compound, case, theory, remark, Fermi-level density of states of cation layer 1 [per eV per cation], Fermi-level density of states of cation layer 2 [per eV per cation], Fermi-level density of states of cation layer 3 [per eV per cation], Fermi-level density of states of cation layer 4 [per eV per cation], Fermi-level density of states of cation layer 5 [per eV per cation], Fermi-level density of states of cation layer 6 [per eV per cation]
shorted MFM stack of RuAl(110)/o-Hf₀.₅Zr₀.₅O₂(001) (Pca21)/RuAl(110), "8 cation planes thick, ordered alloy, CsCl-type RuAl strained to fit the film, abrupt single-domain model, polarization counted from cubic fluorite, with 1/2 N added for each outermost cation at its top interface, polarized toward the top interface, planes counted from the interface that the polarization points away from", r2SCAN+rVV10, not checked against measurements, 0.069, 0.0038, 0.00029, 2.4e-05, 2.5e-05, 0.00029
"shorted Hf₀.₅Zr₀.₅O₂-based FeCAP (Pca21 phase, (111) orientation) with Pt(111) electrodes", "6 cation planes thick, ordered alloy, fcc Pt strained to fit the film, abrupt single-domain model, polarization counted from cubic fluorite, with Ta in place of all the outermost cations and 1/2 O added for each outermost cation at its top interface, polarized toward the top interface, planes counted from the interface that the polarization points away from", r2SCAN+rVV10, not checked against measurements; an electrode reconstructed, 0.033, 0.0022, 0.00011, 6.3e-05, 0.0015, 0.051
wurtzite Al₀.₈₆Sc₀.₁₄N(0001) capacitor with Co(0001) electrodes under short-circuit boundary conditions, "8 cation planes thick, ordered alloy with zigzag chains of the rarer cation, hcp Co strained to fit the film, abrupt single-domain model, planes counted from the interface that the polarization points away from", r2SCAN+rVV10, not checked against measurements; an electrode reconstructed, 0.013, 0.0017, 0.00016, 3e-05, 8.2e-05, 0.00049
(001)-oriented polar orthorhombic ZrO₂ (space group Pca2_1) between short-circuited (110)-oriented tungsten electrodes, "8 cation planes thick, bcc W strained to fit the film, abrupt single-domain model, polarization counted from cubic fluorite, polarized from bottom to top, with one O moved from the film's outermost layer into the electrode at the top interface, one per 80 Å², neutral cell, planes counted from the interface that the polarization points away from", r2SCAN+rVV10, not checked against measurements, 0.092, 0.0060, 0.00029, 2.3e-05, 4.4e-05, 0.00069
a shorted capacitor of polar (Pca21) Hf0.5Zr0.5O2 (111) between Ir(111) electrodes, "6 cation planes thick, ordered alloy, fcc Ir strained to fit the film, abrupt single-domain model, polarization counted from cubic fluorite, polarized from bottom to top, with one O vacancy just under cation plane 2 from the bottom (by its place in the cubic fluorite), on a site that is fourfold in the bulk, one per 45 Å², neutral cell, planes counted from the interface that the polarization points away from", r2SCAN+rVV10, not checked against measurements, 0.074, 0.0036, 0.00015, 0.00017, 0.0032, 0.065
polar Pca2_1 Hf₀.₅Zr₀.₅O₂(001) slab between the Zr faces of two ZrB₂(0001) electrodes shorted together, "8 cation planes thick, ordered alloy, AlB2-type ZrB2 strained to fit the film, abrupt single-domain model, polarization counted from cubic fluorite, polarized from bottom to top, with one O moved from the film's outermost layer into the electrode at the top interface, one per 79 Å², neutral cell, planes counted from the interface that the polarization points away from", r2SCAN+rVV10, not checked against measurements; the moved atom left the layer that it was put in; the film became distorted at an interface, 0.084, 0.0063, 0.00053, 0.00024, 0.0011, 0.013